DFT results

compound  system  functional  remark  E_f at the electrode's E_F (H2 molecule reference) [eV]
interstitial H in a stack of monoclinic HfO2(010) between TiN(001) electrodes with 7.5 more O per nm²  3.9 Å inside the electrode from interface 2, 9.4×10¹³ per cm²  DFT-PBEsol  one site in one model; only metastable here; its own relaxation would lower it; not checked against measurements  1.78